the gas-phase reaction In(iBu)Cl2 → InCl2 + iBu / ωB97M(2)//PBE0-D3(BJ) (remark: not checked against measurements) / ΔH_diss(298 K) of the bond: 262.9 kJ mol⁻¹
α-quartz SiO2(0001) with 9.7 geminal silanols per nm², after adsorbing 4.2 HCl per nm², 1.44 nm² cell / r²SCAN+rVV10 / average Bader charge, before surface modification, on surface O atoms that receive 1 added H: -1.47 e / Q_Bader (mean, after modification) of surface O bonded to 1 added H: -1.45 e
gas-phase reaction TaCl(OH)4 → Ta(OH)4 + Cl / a collision-limit estimate on PBE0-D3(BJ) (remark: not checked against measurements) / maximum possible log10 k∞ at 200 °C, k∞ in s⁻¹: -30.0 / maximum possible log10 k∞ at 300 °C, k∞ in s⁻¹: -21.6 / maximum possible log10 k∞ at 400 °C, k∞ in s⁻¹: -15.8
N on O's site in amorphous In-Ga-Zn oxide (In:Ga:Zn = 4:1:1), at an O site originally bonded to In at 2.12 Å, In at 2.15 Å, In at 2.17 Å, In at 2.20 Å / DD-PBE0 (remark: a learned potential made the glass; not checked against measurements, and a related check on crystals missed; one site in one model) / ΔE for filling V_O with ½N2 (q = 0 → -1, EF = E_CBM, negative if favorable): 0.17 eV / ΔE for filling V_O with ½N2 (q = +2 → -1, EF = E_CBM, negative if favorable): 0.85 eV
amorphous In-Ga-Zn-O (In:Ga:Zn = 1:1:4), Zn atom (with a share of the trapped electrons; neighbours O at 1.89, 2.02 and 2.06 Å; nearest metal Ga at 2.35 Å; 2.35 Å from the defect) at interstitial H (charge -1; as a hydroxyl; nearest metals Zn at 2.3 Å, In at 2.6 Å, Ga at 2.7 Å, In at 2.8 Å and Ga at 2.8 Å) / DFT (r2SCAN) (remark: such values missed their lab check; a learned potential made the glass; it may ionize in a larger cell; metals trap two of the electrons, and in HSE06 such forms are almost never as stable as charge +1) / ⁶⁷Zn NQCC (C_Q): -28.4 MHz / quadrupolar asymmetry parameter ηQ: 0.33
amorphous InZnO_x (In/Zn = 1/3), O atom (bonded to 2 In and 2 Zn; 2.75 Å from the defect) at an O vacancy holding one H (charge +1; as H on metal; the missing O was bonded to 2 In and 1 Zn; nearest metals Zn at 1.8 Å, In at 2.1 Å, Zn at 2.7 Å, In at 2.7 Å and Zn at 2.9 Å) / DFT (r2SCAN) (remark: such values missed their lab check; a learned potential made the glass; includes a lasting rearrangement of the glass; the sign means little, as η is near 1) / ¹⁷O quadrupolar coupling constant C_Q: 1.24 MHz / quadrupolar asymmetry parameter ηQ: 0.98
AlMe2(OiPr) adsorbed on Mo(110), with half a layer of O in threefold hollows (2×1), molecular adsorption, coverage 0.89 nm⁻² / rev-vdW-DF2 (remark: at best metastable, as a reacted form is lower in r2SCAN+rVV10) / shortest Al-O bond length between adsorbate and surface: 1.87 Å
Se-doped InGaZnO4 (R3m, 2.78% of O sites substituted, 1.4×10²¹ cm⁻³), crystal with Ga and Zn in separate layers, periodic array of neutral dopants, site beside 1 Ga and 3 Zn, at the undoped r2SCAN lattice, site symmetry m, no spin-orbit coupling / LAK on r²SCAN geometries (remark: not checked against measurements; another form is close in energy, and other methods may prefer it; the valence band edge is ill-defined) / dopant-induced energy shift of the lowest-lying state split from the valence-band edge: -0.272 eV / spectral weight of the lowest sublevel of the split valence band edge: 47 % / shift caused by doping in the second lowest of the levels split from the top of the valence band: 0.473 eV / weight of the second-lowest split VBM level in the spectral function: 37 %
Pt (space group Fm-3m, cubic), point defect Cl_i, energetically preferred site, Cl with 4 neighboring Pt / DFT (r2SCAN) (remark: run without spin, though r2SCAN would give the crystal moments; rough, from a coarse k-mesh) / relaxation volume ΔV_rel: 25.7 Å3
an O vacancy near the interface of Si2N2O on Si(001), 1.8 Å into the amorphous Si2N2O from interface 2, at a site bonded to 2 Si / HISS (remark: one site in one model; a lower state of another sort isn't counted; the same calculation in HSE06 missed its lab check) / ε(+2/+1) − E_VBM, Si: 0.18 eV / ε(+1/0) − E_VBM, Si: 0.81 eV
the gas-phase dissociative electron attachment e⁻ + ScCl2Br → ScCl2 + Br⁻ / ωB97M-V//ωB97X-D3(BJ) (remark: not checked against measurements; unsure, as CCSD(T) disagrees) / 0 K thermochemical limit for the reaction: 1.11 eV
(001) MgO/BeO superlattice in the rock-salt structure, P21 phase, 7/1 stacking of cation planes, no applied stress / r²SCAN+rVV10 (remark: not checked against measurements; functionals give different space groups) / ⟨Mg–X⟩ bond length: 2.090 Å / shortest Mg–ligand distance: 1.990 Å / effective coordination number (ECN) of magnesium: 6 / maximum magnesium offset with respect to its site in the ideal structure: 0.14 Å / ⟨Be–X⟩ bond length: 1.592 Å / shortest Be–ligand distance: 1.556 Å